Computed values

MACE-MPA-0 (machine-learned potential) predicts that Mg₂TeO₅ (C2/c) has a minimum optical phonon frequency ω_min at the Γ point (imaginary modes negative) of 142.0 1/cm. hybrid DFT (HSE06) gives Ir₆AgRh (P4/mmm) a minimum optical phonon frequency ω_min at the Γ point (imaginary modes negative) of 97.02 1/cm. rev-vdW-DF2 gives In₂SeS (R3m) a minimum optical phonon frequency ω_min at the Γ point (imaginary modes negative) of 40.79 1/cm. DFT (PBEsol) gives Ag₅Ni₂RuTi₂ (P4/mmm) a minimum optical phonon frequency ω_min at the Γ point (imaginary modes negative) of 48.13 1/cm.